* (11$\bar{2}$0)-oriented ordered Ga$_{0.5}$Al$_{0.5}$N surface (space group No. 156), film 9.5 angstroms in thickness: DFT-r2SCAN specific surface energy 2.21 J/m^2
* (001)-oriented LiSbS$_{2}$ surface (space group No. 15), film 10.9 angstroms in thickness: TPSS (remark: doubtful: it includes the strain energy of another functional's geometry) specific surface energy 0.21 J/m^2
* PbSnS2 (space group R-3m), (10-10) surface, 7.1 Å film: DFT-PBEsol specific surface energy 0.34 J/m^2
* (10$\bar{1}$0)-oriented RuAl$_{2}$ surface (space group No. 164), film 14.8 angstroms in thickness: DFT-r2SCAN (remark: doubtful: it includes the strain energy of another functional's geometry) specific surface energy 1.73 J/m^2